We ran r2SCAN meta-GGA on LiCaN [Pnma] and found that its rms displacement at 298 K (N, a) is 0.090 Å, its rms displacement at 298 K (N, b) is 0.083 Å and its rms displacement at 298 K (N, c) is 0.086 Å.

We ran r2SCAN+rVV10 on Ba2YAg5Se6 [C2/m] and found that its rms displacement at 298 K (Ag, a) is 0.171 Å, its rms displacement at 298 K (Ag, b) is 0.161 Å, its rms displacement at 298 K (Ag, c) is 0.138 Å, its rms displacement at 298 K (Ba, a) is 0.115 Å, its rms displacement at 298 K (Ba, b) is 0.099 Å and its rms displacement at 298 K (Ba, c) is 0.117 Å.

We ran r2SCAN meta-GGA on monoclinic CaGa2O4 and found that its rms displacement at 298 K (Ca, a) is 0.091 Å, its rms displacement at 298 K (Ca, b) is 0.101 Å, its rms displacement at 298 K (Ca, c) is 0.098 Å, its rms displacement at 298 K (Ga, a) is 0.085 Å, its rms displacement at 298 K (Ga, b) is 0.075 Å and its rms displacement at 298 K (Ga, c) is 0.073 Å.

We ran r2SCAN+U on double perovskite Tb2NiMnO6 and found that its rms displacement at 298 K (Tb, a) is 0.066 Å, its rms displacement at 298 K (Tb, b) is 0.061 Å, its rms displacement at 298 K (Tb, c) is 0.065 Å, its rms displacement at 298 K (Ni, a) is 0.061 Å, its rms displacement at 298 K (Ni, b) is 0.061 Å and its rms displacement at 298 K (Ni, c) is 0.059 Å.

When CsLiSeO4 [P31c] is calculated with r2SCAN meta-GGA, the rms displacement at 298 K (O, c) is 0.167 Å and the rms displacement at 298 K (O, perpendicular to c) is 0.158 Å.

When MnGa2TeO8 [Cmmm] is calculated with r2SCAN+U, the rms displacement at 298 K (Mn, a) is 0.051 Å, the rms displacement at 298 K (Mn, b) is 0.057 Å, the rms displacement at 298 K (Mn, c) is 0.047 Å, the rms displacement at 298 K (Ga, a) is 0.059 Å, the rms displacement at 298 K (Ga, b) is 0.074 Å and the rms displacement at 298 K (Ga, c) is 0.050 Å.

We ran r2SCAN meta-GGA on BaSrZn2O2Te2 [P3m1] and found that its rms displacement at 298 K (Ba, c) is 0.109 Å, its rms displacement at 298 K (Ba, perpendicular to c) is 0.099 Å, its rms displacement at 298 K (Sr, c) is 0.106 Å, its rms displacement at 298 K (Sr, perpendicular to c) is 0.099 Å, its rms displacement at 298 K (Zn, c) is 0.103 Å and its rms displacement at 298 K (Zn, perpendicular to c) is 0.117 Å.

We ran r2SCAN meta-GGA on MnCo5Ga4 [P4/mmm] and found that its rms displacement at 298 K (Mn, c) is 0.060 Å, its rms displacement at 298 K (Mn, perpendicular to c) is 0.061 Å, its rms displacement at 298 K (Co, c) is 0.066 Å, its rms displacement at 298 K (Co, perpendicular to c) is 0.068 Å, its rms displacement at 298 K (Ga, c) is 0.065 Å and its rms displacement at 298 K (Ga, perpendicular to c) is 0.066 Å.

When PdGeS [Pca2_1] is calculated with r2SCAN meta-GGA, the rms displacement at 298 K (Pd, a) is 0.065 Å, the rms displacement at 298 K (Pd, b) is 0.064 Å, the rms displacement at 298 K (Pd, c) is 0.065 Å, the rms displacement at 298 K (Ge, a) is 0.071 Å, the rms displacement at 298 K (Ge, b) is 0.072 Å and the rms displacement at 298 K (Ge, c) is 0.072 Å.

When CaSc2S4 [Pnma] is calculated with r2SCAN meta-GGA, the rms displacement at 298 K (Ca, a) is 0.119 Å, the rms displacement at 298 K (Ca, b) is 0.089 Å, the rms displacement at 298 K (Ca, c) is 0.101 Å, the rms displacement at 298 K (Sc, a) is 0.090 Å, the rms displacement at 298 K (Sc, b) is 0.081 Å and the rms displacement at 298 K (Sc, c) is 0.083 Å.

We ran r2SCAN meta-GGA on CdSiN2 [I-42d] and found that its rms displacement at 298 K (Cd, c) is 0.085 Å, its rms displacement at 298 K (Cd, perpendicular to c) is 0.070 Å, its rms displacement at 298 K (Si, c) is 0.056 Å, its rms displacement at 298 K (Si, perpendicular to c) is 0.054 Å, its rms displacement at 298 K (N, c) is 0.069 Å and its rms displacement at 298 K (N, perpendicular to c) is 0.063 Å.

We ran r2SCAN+rVV10 on Y2Cl3 [C2/m] and found that its rms displacement at 298 K (Y, a) is 0.101 Å, its rms displacement at 298 K (Y, b) is 0.087 Å, its rms displacement at 298 K (Y, c) is 0.098 Å, its rms displacement at 298 K (Cl, a) is 0.106 Å, its rms displacement at 298 K (Cl, b) is 0.113 Å and its rms displacement at 298 K (Cl, c) is 0.105 Å.